Q: What does r²SCAN give for an O atom (bonded to 1 In, 1 Ga and 1 Zn; 2.57 Å from the defect) at interstitial H (charge -1; as a hydroxyl; nearest metals Ga at 2.4 Å, In at 2.6 Å, In at 2.6 Å, Zn at 3.0 Å and Ga at 3.2 Å) in a-InGaZnO4 cooled at a rate of 270 × 10¹² K/s (remark: such values missed their lab check; a learned potential made the glass; it may ionize in a larger cell; metals trap two of the electrons, and in HSE06 such forms are almost never as stable as charge +1; includes a lasting rearrangement of the glass)?
A: The quadrupole coupling C_Q of ¹⁷O is 5.01 MHz and the field-gradient asymmetry η is 0.46.